Computed values

At the r²SCAN level, trigonal Si₆SnGe₅ (P31m) shows a formation enthalpy of 0.1 eV/atom.